DFT results

Calculations on Sn$_{3}$GeSi$_{2}$N$_{8}$ (space group No. 6) (+1.6% (010) biaxial strain, out-of-plane dimension fixed) with PBE yield a strain energy of 7.597 meV atom⁻¹ and an average in-plane stress (tensile positive) of 5.501 GPa.
With r²SCAN, we obtain for HfNb5CN5 (space group P3m1) a lattice parameter along the a axis of 3.159 Å, a cell parameter along the c axis of 15.29 Å, a calculated density of 9.110 g/cm^3, a mean nearest-neighbour distance of 2.194 Å, a shortest Hf nearest-neighbour distance of 2.185 Å and a longest Hf–neighbour distance in the first coordination sphere of 2.231 Å.
Calculations on an isolated sheet of ordered InTe0.25Se0.25S0.5 with PBE yield a calculated energy band gap of 1.35 eV.
Calculations on Pb$_{2}$CGe (space group No. 115) with optB88-vdW yield a mean atomic volume of 26.4 Å³/atom.
With PBEsol, we obtain for BaFe2HfO6 (space group R3) a maximum local spin moment of 3.664 μB.
Calculations on ZrMoN$_{2}$ (space group No. 166) with MACE-MPA-0 (machine-learned potential) yield a VRH shear modulus G of 69.45 GPa, a Young's modulus E in the Hill approximation of 188.9 GPa, an elastic modulus C$_{11}$ of 322.6 GPa, an elastic modulus C$_{12}$ of 179.4 GPa, an elastic modulus C$_{13}$ of 188.0 GPa and an elastic modulus C$_{33}$ of 272.6 GPa.
With PET-OMat-S (machine-learned potential), we obtain for Ca$_{2}$TiNiO$_{6}$ (space group No. 123) (remark: without LO-TO splitting) a highest-frequency Γ mode without LO–TO splitting of 726 cm⁻¹.
Calculations on Al$_{2}$B$_{4}$N$_{3}$P$_{3}$ (space group No. 38) with rev-vdW-DF2 yield an E$_{f}$ of -0.34 eV per atom.
Calculations on Ta2Mo2Se5Te3 (space group P3m1) with PBE yield a maximum local spin moment of 0.000 μB.
Calculations on InBa$_{2}$NbO$_{6}$ (space group No. 123) with PBE0 yield a calculated energy band gap of 2.07 eV.
With CHGNet 0.3.0 (machine-learned potential), we obtain for C$_{2}$Si (space group No. 156) (ε$_{biax}$ = -2.4% in the (0001) plane) (remark: without LO-TO splitting) a highest-frequency Γ mode without LO–TO splitting of 922 cm⁻¹.
With MACE-MPA-0 (machine-learned potential), we obtain for In3Ga2N4As (space group R3m) a compression modulus of 97 GPa.